{"compound": "Ti6GaSi", "space_group": "P-6m2, hexagonal", "system": "substitutional As on the Si site, sublattice concentration 1/6", "method": "GGA-PBEsol", "ΔE_sub [eV]": -0.07}
{"compound": "Ti2Pd2InSb", "space_group": "Fdd2, orthorhombic", "system": "substitutional Ge on the In site, sublattice concentration 1/4", "method": "r²SCAN+D3(BJ)-ATM", "remark": "doubtful: it includes the strain energy of another functional's geometry", "ΔE_sub [eV]": -0.03}
{"compound": "Pb4SnSe4Te", "space_group": "Cm, monoclinic", "system": "substitutional Al on the Pb site (site 2 of 4), sublattice concentration 1/12", "method": "r2SCAN meta-GGA", "ΔE_sub [eV]": 0.82}
{"compound": "In4Al3P4As3", "space_group": "Cm, monoclinic", "system": "substitutional Sb on the P site (site 3 of 4), sublattice concentration 1/12", "method": "HSE06 hybrid DFT", "remark": "doubtful: it includes the strain energy of another functional's geometry", "ΔE_sub [eV]": 0.92}
{"compound": "In7AlP2As6", "space_group": "Pmm2, orthorhombic", "system": "substitutional Sb on the P site (next to 4 In), sublattice concentration 1/4", "method": "DFT-LDA", "remark": "doubtful: it includes the strain energy of another functional's geometry", "ΔE_sub [eV]": 0.56}
{"compound": "Y2PtPd3In2", "space_group": "P3m1", "system": "Pb substituting for In (next to 6 Pd), 1 in 8", "method": "N12", "remark": "doubtful: it includes the strain energy of another functional's geometry", "ΔE_sub [eV]": 0.51}
{"compound": "2H-metallic silver", "system": "substitutional Li, sublattice concentration 1/36", "method": "MACE-MPA-0 (machine-learned potential)", "ΔE_sub [eV]": -0.58}
{"compound": "MnTiVSe4", "space_group": "P1, triclinic", "system": "substitutional Hf on the Ti site, sublattice concentration 1/4", "method": "HSE06 hybrid DFT", "ΔE_sub [eV]": -0.66}
{"compound": "Na2InBiI6", "space_group": "R3, rhombohedral", "system": "substitutional Si on the Bi site, sublattice concentration 1/4", "method": "DFT-LDA", "remark": "doubtful: it includes the strain energy of another functional's geometry", "ΔE_sub [eV]": 1.01}
{"compound": "FeB-type titanium monosilicide", "space_group": "Pnma, orthorhombic", "system": "substitutional Pt on the Si site, sublattice concentration 1/16", "method": "r²SCAN+SOC", "remark": "doubtful: it includes the strain energy of another functional's geometry", "ΔE_sub [eV]": 0.33}
{"compound": "Ti2PtPdGa2", "space_group": "P-6m2", "system": "Al substituting for Ga (next to 3 Pd, 2 Pt and 6 Ti), 1 in 12", "method": "GGA-PBEsol", "ΔE_sub [eV]": -0.11}
{"compound": "GaAlAsSb", "space_group": "Cm, monoclinic", "system": "substitutional Ge on the Ga site (site 1 of 3), sublattice concentration 1/9", "method": "SevenNet-l3i5 (machine-learned potential)", "ΔE_sub [eV]": 0.86}
{"compound": "BeAl2SiN4", "space_group": "I-42m, tetragonal", "system": "substitutional Sn on the Al site, sublattice concentration 1/16", "method": "DFT-LDA", "remark": "doubtful: it includes the strain energy of another functional's geometry", "ΔE_sub [eV]": 5.72}
{"compound": "GaAl3As2Sb2", "space_group": "P3m1, trigonal", "system": "substitutional Hg on the Ga site, sublattice concentration 1/4", "method": "vdW-DF3-opt2", "remark": "doubtful: it includes the strain energy of another functional's geometry", "ΔE_sub [eV]": 1.01}
{"compound": "mercury(II) selenide", "space_group": "P4_2/mnm, tetragonal", "system": "substitutional In on the Hg site, sublattice concentration 1/16", "method": "r2SCAN meta-GGA", "remark": "doubtful", "ΔE_sub [eV]": -0.55}
{"compound": "In2Al3As3Sb2", "space_group": "Imm2, orthorhombic", "system": "substitutional Te on the Sb site (next to 4 Al), sublattice concentration 1/10", "method": "AM05", "remark": "doubtful: it includes the strain energy of another functional's geometry", "ΔE_sub [eV]": 0.06}
{"compound": "HfCo4Ag", "space_group": "F-43m", "system": "Cu substituting for Ag, 1 in 4", "method": "vdW-DF-cx", "remark": "doubtful: it includes the strain energy of another functional's geometry", "ΔE_sub [eV]": -0.18}
{"compound": "Y2ZnGeN4", "space_group": "Pm, monoclinic", "system": "substitutional C on the N site (next to 2 Ge), sublattice concentration 1/16", "method": "r2SCAN meta-GGA", "ΔE_sub [eV]": 2.47}
{"compound": "LiH2OCl", "space_group": "Pmma, orthorhombic", "system": "substitutional P on the O site, sublattice concentration 1/8", "method": "GGA-PBEsol", "ΔE_sub [eV]": 5.87}
{"compound": "hawleyite (cadmium monosulfide)", "system": "substitutional Gd on the Cd site, sublattice concentration 1/16", "method": "HSE06 hybrid DFT", "remark": "doubtful: it includes the strain energy of another functional's geometry", "ΔE_sub [eV]": -1.39}
{"compound": "silver aluminium oxide", "space_group": "P6_3/mmc, hexagonal", "system": "substitutional Nb on the Al site, sublattice concentration 1/8", "method": "HSE06 hybrid DFT", "ΔE_sub [eV]": 3.20}
{"compound": "Zr5SnGe2", "space_group": "Fmmm, orthorhombic", "system": "substitutional Al on the Sn site, sublattice concentration 1/4", "method": "WC", "remark": "doubtful: it includes the strain energy of another functional's geometry", "ΔE_sub [eV]": 0.91}
{"compound": "Ga2AlPSb2", "space_group": "P1, triclinic", "system": "substitutional Sn on the P site (next to 3 Al and 1 Ga), sublattice concentration 1/6", "method": "r2SCAN meta-GGA", "ΔE_sub [eV]": 1.62}
{"compound": "BaPt2As2", "space_group": "I4/mmm, tetragonal", "system": "substitutional Si on the As site, sublattice concentration 1/10", "method": "HSE06 hybrid DFT", "remark": "doubtful: it includes the strain energy of another functional's geometry", "ΔE_sub [eV]": -0.13}